First-principles data

crystal; space group; system; functional; remark; result
2H-phase MoSe2 (P63/mmc) with 2.08% O-for-Se substitution (dopant concentration 6.7×10²⁰ cm⁻³); -; bulk layered structure, periodically repeated neutral impurities, r2SCAN+rVV10 lattice of the pure host, spin-orbit coupling not included; r²SCAN on r²SCAN+rVV10 geometries; not checked against measurements; "calculated intrinsic band gap of the host material 0.998 eV; energy separation of filled and empty bands in the doped crystal at the calculated k-points 0.975 eV"
polar orthorhombic hafnium oxide; #29; nearest-neighbor Ta_Hf–Zr_Hf pair, charge -1, spin 1, about C1 symmetry, nucleus: O with 2 Hf at 2.11 to 2.15 Å, 1 Ta at 2.18 Å and 1 Zr at 2.24 Å, 2.18 Å from the atom with the most spin; r²SCAN on HSE06 geometries; the electron may be partly the host's own; "oxygen-17 quadrupole coupling constant (QCC) -1.75 MHz; atomic spin population (Voronoi partitioning) 0.079 electrons"
ordered AlSb0.125As0.875; #216; Pd_Al, ordered-alloy host, Wyckoff position 16e, coordinated by 3 As and 1 Sb (mean bond length 2.49 Å); G0W0 from r²SCAN + r²SCAN relaxation energies; "less sure for a partly filled d or f shell; a lower state may be missing; not converged with the cell's size; not checked against measurements"; "ε(0/+) − Ev 0.43 eV; ε(-/0) − Ev 1.11 eV"
non-crystalline In-Zn oxide of metal composition In:Zn = 1:2; -; "O atom (neighbours Zn at 1.89 Å (which has 3 O), Zn at 1.96 Å (4 O), Zn at 2.00 Å (4 O), Zn at 2.05 Å (4 O); 3.11 Å from the defect) at an O vacancy (charge 0; the missing O was bonded to 2 In and 2 Zn; nearest metals In at 1.5 Å, Zn at 1.9 Å, Zn at 2.4 Å, In at 2.5 Å and Zn at 2.9 Å)"; r²SCAN with a full core hole; "such values missed their lab check; a learned potential made the glass; includes a lasting rearrangement of the glass"; "shift in the O K-edge absorption threshold with respect to the same atom without the defect -0.33 eV; O K-edge absorption centroid shift relative to the same atom without the defect 0.01 eV"